Computed values

| Crystal | Method | Remark | Result |
|---|---|---|---|
| LaZn5(0001)/cubic HfO2(111) | r2SCAN+rVV10 with HSE06 band edges | this method failed a lab check: a barrier's change between two metals on one substrate | Schottky barrier Φ_n 1.03 eV; Schottky barrier Φ_p 4.40 eV |
| a-B0.5Sc0.5O1.29N0.14/4H-SiC interface | r2SCAN with hybrid band edges | a learned potential made the glass; this method failed a lab check: barrier for electrons | electron tunneling barrier 1.465 eV |
| Mo2N–Ga2AsSb(001) interface | r2SCAN with HSE06 band edges | this method failed its lab check | Schottky barrier Φ_n 0.01 eV; Schottky barrier Φ_p 0.40 eV |
| Ti2Ga3–Si(100) interface | r2SCAN with HSE06 band edges | this method failed its lab check | Schottky barrier Φ_n 0.30 eV; Schottky barrier Φ_p 0.81 eV |
| monolayer WSSe (S side down) on Ru(10-10) | r2SCAN+rVV10 with HSE06 band edges | this method failed a lab check: a barrier's change between two contacts, against spectra | Schottky barrier Φ_n 0.684 eV; Schottky barrier Φ_p 1.246 eV |
| IrO2(100)/NbRuSb(110) | r2SCAN+rVV10 with HSE06 band edges | this method failed a lab check: a barrier's change between two metals on one substrate | Schottky barrier Φ_n 0.75 eV; Schottky barrier Φ_p 0.24 eV |
| a-B2Si2O7/1L MoTe2 interface | r2SCAN with hybrid band edges | a learned potential made the glass; this method failed its lab check | electron tunneling barrier 2.542 eV; hole tunneling barrier 6.511 eV |
| YIn–ZnO(10-10) interface | r2SCAN with HSE06 band edges | this method failed its lab check | Schottky barrier Φ_n -0.49 eV; Schottky barrier Φ_p 2.99 eV |
| Fm-3m NdSe(100) on I-42d AgAlSe2(101) | r2SCAN+rVV10 with HSE06 band edges | this method failed a lab check: a barrier's change between two metals on one substrate; 4f levels left out | Schottky barrier Φ_n 0.58 eV; Schottky barrier Φ_p 1.73 eV |
| amorphous Sn0.7La0.3O1.85 on 4H-SiC | r2SCAN with hybrid band edges | a learned potential made the glass; this method failed a lab check: barrier for electrons | electron tunneling barrier -1.397 eV |
| LaTe–α-Ga2O3(0001) interface | r2SCAN with HSE06 band edges | this method failed its lab check | Schottky barrier Φ_n 1.21 eV; Schottky barrier Φ_p 3.42 eV |
| WN(10-10)/Sr3P4(110) | r2SCAN+rVV10 with HSE06 band edges | this method failed a lab check: a barrier's change between two metals on one substrate | Schottky barrier Φ_n 0.78 eV; Schottky barrier Φ_p 0.72 eV |
| FePt(101)/MgSb2O6(001) | r2SCAN+rVV10 with HSE06 band edges | this method failed a lab check: a barrier's change between two metals on one substrate | Schottky barrier Φ_n 0.81 eV; Schottky barrier Φ_p 2.46 eV |
| Al–Ga2AsSb(001) interface | r2SCAN with HSE06 band edges | this method failed a lab check: a barrier's change between two contacts on one III–V crystal; this method failed a lab check: a barrier's change between two nitrides or other such compounds on Si or Ge | Schottky barrier Φ_n 0.08 eV; Schottky barrier Φ_p 0.33 eV |
| RuAl(110) on YAlO3(100) (orthorhombic perovskite structure) | r2SCAN+rVV10 with HSE06 band edges | - | Schottky barrier Φ_n 3.05 eV |
| YSb–diamond(100) interface | r2SCAN with HSE06 band edges | this method failed its lab check | Schottky barrier Φ_n 4.53 eV; Schottky barrier Φ_p 0.77 eV |
| VSi2–GaAs(110) interface | r2SCAN with HSE06 band edges | this method failed a lab check: a barrier's change between two contacts on one III–V crystal; this method failed a lab check: a barrier's change between two nitrides or other such compounds on Si or Ge | Schottky barrier Φ_n 0.59 eV; Schottky barrier Φ_p 0.63 eV |
| ScSi–Si(100) interface, with Al segregated at the interface | r2SCAN with HSE06 band edges | this method failed its lab check | Schottky barrier Φ_n 0.41 eV; Schottky barrier Φ_p 0.71 eV |
| monolayer GaS on Y(0001) | r2SCAN+rVV10 with HSE06 band edges | the sheet didn't stay whole; this method failed a lab check: a barrier's change between two contacts, against spectra | Schottky barrier Φ_n 1.814 eV; Schottky barrier Φ_p 1.461 eV |
| 1L SnSe on a Co(0001) electrode | r2SCAN+rVV10 with HSE06 band edges | the sheet didn't stay whole; this method failed a lab check: a barrier's change between two contacts, against spectra | Schottky barrier Φ_n 0.702 eV; Schottky barrier Φ_p 0.843 eV |
| TiC(100)/BaZrN2(001) | r2SCAN+rVV10 with HSE06 band edges | this method failed a lab check: a barrier's change between two metals on one substrate | Schottky barrier Φ_n 0.10 eV; Schottky barrier Φ_p 1.88 eV |
| 1L SnS2 on a TiN(100) electrode | r2SCAN+rVV10 with HSE06 band edges | this method failed a lab check: a barrier's change between two contacts, against spectra | Schottky barrier Φ_n 0.133 eV; Schottky barrier Φ_p 2.33 eV |
| CoB(210)/Mg2Sn(110) | r2SCAN+rVV10 with HSE06 band edges | this method failed a lab check: a barrier's change between two metals on one substrate | Schottky barrier Φ_n -0.02 eV; Schottky barrier Φ_p 0.06 eV |
| BaMoO3(110)/CdSnP2(110) | r2SCAN+rVV10 with HSE06 band edges | this method failed a lab check: a barrier's change between two metals on one substrate | Schottky barrier Φ_n -0.13 eV; Schottky barrier Φ_p 1.33 eV |